* CuOPTh (space group #129), (100) face, 5.8 Å film: BEEF-vdW (remark: doubtful: it includes the strain energy of another functional's geometry) E_surf 1.54 J/m2
* Ag4AuPd (space group #12), (100) face, 12.8 Å film: r2SCAN+SOC (remark: doubtful: it includes the strain energy of another functional's geometry) E_surf 1.11 J/m2
* AgBaF6 (space group #12), (010) face, 3.8 Å film: PBEsol E_surf 0.18 J/m2
* AuCdRbS2 (space group #54), (001) face, 10.4 Å film: HSE06 E_surf 0.51 J/m2
* Co6CuNi3 (space group #38), (110) face, 7.6 Å film: SevenNet-0 (machine-learned potential) E_surf 2.12 J/m2
* ordered Cd0.8Zn0.2Te (space group #8), (010) face, 4.5 Å film: N12 (remark: doubtful: it includes the strain energy of another functional's geometry) E_surf 0.13 J/m2
* CdGaSbSe (space group #160), (11-20) face, 15.1 Å film: r2SCAN E_surf 0.43 J/m2
* BiFeO6Pb2 (space group #12), (010) face, 11.3 Å film: PET-OMat-S (machine-learned potential) (remark: not the ground state) E_surf 0.86 J/m2